First-principles data

According to r²SCAN+rVV10, GeSbI2 (P3m1, #156) has a magnetization M of 0.00 μB per atom. At the r²SCAN+rVV10 level, TiCuGeAs (P4/nmm, #129) shows a magnetization M of 0.00 μB per atom. At the HSE06 level, LiAuS2 (C2/m, #12) shows a cell volume per atom of 19.5 Å3/atom. According to r²SCAN, Hf6OsGa2 (P-62m, #189) has a formation energy per atom of -0.42 eV/atom. At the r²SCAN+rVV10 level, CuSeS (P213, #198) shows a calculated density of 5.56 g/cc, a signed distance to the hull of all other phases (positive above) of 28 meV atom⁻¹, an energy of cohesion of 3.46 eV/atom and a density of states at the Fermi level of 0.53 per eV per atom. According to r²SCAN+D4, Si2H4O(OH)F (P1, #1) has a cell volume per atom of 11.9 Å3/atom. At the r²SCAN+rVV10 level, CuScP2Se6 (P-31c, #163) shows a cell volume per atom of 23.2 Å3/atom. At the PBE+D3 level, BiAsBr5Cl (P-1, #2) shows a cell volume per atom of 32.4 Å3/atom. At the r²SCAN+U level, LiMn2BO6 (Fdd2, #43) shows a magnetization M of 0.00 μB per atom. At the r²SCAN level, TaCoB2 (Pnma, #62) shows a calculated density of 11.56 g/cc, an energy of cohesion of 6.88 eV/atom and a density of states at the Fermi level of 0.33 per eV per atom. At the r²SCAN+rVV10 level, SnMo3S3 (P63/m, #176) shows a magnetization M of 0.00 μB per atom. At the r²SCAN level, Cr4Ni3PdAs4 (Pm) shows a largest atomic magnetic moment of 3.25 μB, a saturation magnetization of 0.86 T, a modulus of the electron spin polarization P(E_F) of 34 % and a FM stabilisation energy against the most favourable competing order of 71 meV per magnetic atom. At the PBE level, Ce2ZnAs4 (P-4m2) shows a formation energy per atom of -0.90 eV/atom. According to r²SCAN, LuBi2O4Br (P4/mmm, #123) has an ε_elec from r2SCAN of 5.52. According to PBEsol, Rb4Pb3P4S15 (P1) has a magnetization M of 0.00 μB per atom. At the r²SCAN level, YFePt2 (P63/mmc, #194) shows a magnetization M of 0.87 μB per atom.